Formula & Symmetry & System & Theory & Result \\
\hline
LaLuCO & R3m & +3% uniaxial strain along [0001] & DFT-PBE & lowest optical phonon at the zone centre (negative if imaginary) 83.66 cm⁻¹ \\
rutile germanium dioxide & P4₂/mnm, No. 136 & - & PET-OMat-S (machine-learned potential) & lowest optical phonon at the zone centre (negative if imaginary) 110.8 cm⁻¹ \\
GaInPSb & R3m, No. 160 & +1.6% strain along [0001], no Poisson relaxation & PET-MAD-S 1.6 (machine-learned potential) & lowest optical phonon at the zone centre (negative if imaginary) 53.58 cm⁻¹ \\
NaAg₄As₂ & R3̄m, No. 166 & - & SevenNet-0 (machine-learned potential) & lowest optical phonon at the zone centre (negative if imaginary) 43.15 cm⁻¹ \\
Sc₂InGaO₆ & R3, No. 146 & - & SevenNet-0 (machine-learned potential) & lowest optical phonon at the zone centre (negative if imaginary) 153.7 cm⁻¹ \\
silicon-II & - & +2.4% uniaxial strain parallel to [110] & RPBE & lowest optical phonon at the zone centre (negative if imaginary) 122.5 cm⁻¹ \\
CdHgZn2S4 & P3m1 & on the lattice of MgHgZn2S4 & DFT-PBE & lowest optical phonon at the zone centre (negative if imaginary) 22.83 cm⁻¹ \\
Pt₃Te₂ & - & freestanding sheet, in-plane ε_xx = ε_yy = -2% & PET-OMat-S (machine-learned potential) & lowest optical phonon at the zone centre (negative if imaginary) 36.48 cm⁻¹ \\
Au₃Pd₄Sn₂ & P3̄m1, No. 164 & - & PET-OMat-S (machine-learned potential) & lowest optical phonon at the zone centre (negative if imaginary) 41.22 cm⁻¹ \\
CaTi2GeO6 & Fm-3m & at 6 GPa & DFT-PBEsol & lowest optical phonon at the zone centre (negative if imaginary) -243.0 cm⁻¹ \\
tetragonal PbTiO3 & P4mm & - & DFT-PBEsol & lowest optical phonon at the zone centre (negative if imaginary) 87.06 cm⁻¹ \\
Mg4SSeTe2 & P-42m & -1% biaxial strain in the (001) plane & DFT-PBEsol & lowest optical phonon at the zone centre (negative if imaginary) 55.87 cm⁻¹; mean electronic relative permittivity 5.134; long-wavelength refractive index (mean over directions) 2.266 \\
wurtzite InP & P63mc & - & PBE+D3(BJ) & lowest optical phonon at the zone centre (negative if imaginary) 50.59 cm⁻¹ \\
TaW₇N₈ & Fmm2, No. 42 & - & PET-OMat-S (machine-learned potential) & lowest optical phonon at the zone centre (negative if imaginary) 82.62 cm⁻¹ \\
LiAlS2 & R3m & - & PET-OMat-S (machine-learned potential) & lowest optical phonon at the zone centre (negative if imaginary) 90.31 cm⁻¹ \\
wurtzite aluminum antimonide & - & - & DFT-PBE & lowest optical phonon at the zone centre (negative if imaginary) 47.70 cm⁻¹ \\
Ge₂Ga₂Te₅ & P3̄m1, No. 164 & - & rVV10 & lowest optical phonon at the zone centre (negative if imaginary) -58.24 cm⁻¹ \\
ZnSnPAs & Pmm2 & +1% uniaxial strain along [010] & DFT-PBE & lowest optical phonon at the zone centre (negative if imaginary) 66.14 cm⁻¹ \\
NbZr3O8 & Pmmm & - & MACE-MPA-0 (machine-learned potential) & lowest optical phonon at the zone centre (negative if imaginary) -200.4 cm⁻¹ \\
In₃GaSe₂S₂ & P3m1, No. 156 & - & PBE+D3(BJ) & lowest optical phonon at the zone centre (negative if imaginary) 20.16 cm⁻¹ \\
HfZrNi₆ & P6̄m2, No. 187 & - & PET-OMat-S (machine-learned potential) & lowest optical phonon at the zone centre (negative if imaginary) 106.7 cm⁻¹ \\
palladium ditelluride & - & freestanding sheet & MACE-MPA-0 (machine-learned potential) & lowest optical phonon at the zone centre (negative if imaginary) 46.91 cm⁻¹ \\
CoAgAl₂ & P4/mmm, No. 123 & (001) biaxial strain, ε_∥ = -3.6%, ε_⊥ = 0 & PET-OMat-S (machine-learned potential) & lowest optical phonon at the zone centre (negative if imaginary) 101.6 cm⁻¹ \\
ZrSi₅N₈ & F4̄3m, No. 216 & - & PET-OMAD-S (machine-learned potential) & lowest optical phonon at the zone centre (negative if imaginary) 228.6 cm⁻¹ \\
BaCaF₂Cl₂ & P4mm, No. 99 & +1.6% uniaxial strain parallel to [001] & DFT (LDA) & lowest optical phonon at the zone centre (negative if imaginary) 106.3 cm⁻¹; mean electronic relative permittivity 3.224; long-wavelength refractive index (mean over directions) 1.796; birefringence (extraordinary less ordinary index) -0.025 \\
AgAu₂ & Immm, No. 71 & (001)-plane biaxial strain: -4.5% & DFT (LDA) & lowest optical phonon at the zone centre (negative if imaginary) 73.98 cm⁻¹ \\
zirconium disulfide & P3̄m1, No. 164 & at the lattice parameters of TiS₂ & optB88-vdW & lowest optical phonon at the zone centre (negative if imaginary) 151.3 cm⁻¹ \\
rock-salt NbC & Fm-3m & -4.5% biaxial strain in the (111) plane & MEAM (force field) & lowest optical phonon at the zone centre (negative if imaginary) 458.9 cm⁻¹ \\
L12 TaIr₃ & Pm3̄m, No. 221 & - & DFT-r2SCAN & lowest optical phonon at the zone centre (negative if imaginary) 124.7 cm⁻¹ \\
AgAlO2 & P63/mmc & +4.5% biaxial strain in the (0001) plane & DFT-PBEsol & lowest optical phonon at the zone centre (negative if imaginary) 50.72 cm⁻¹; mean electronic relative permittivity 5.706; long-wavelength refractive index (mean over directions) 2.389; birefringence (extraordinary less ordinary index) -0.163 \\
Pb9Si & R3m & - & PET-OMAD-S (machine-learned potential) & lowest optical phonon at the zone centre (negative if imaginary) 12.02 cm⁻¹ \\
CuPt-ordered In₂PAs & R3m, No. 160 & (0001)-plane biaxial strain: -1.5% & PET-OMAD-S+D3(BJ) (machine-learned potential) & lowest optical phonon at the zone centre (negative if imaginary) 42.11 cm⁻¹ \\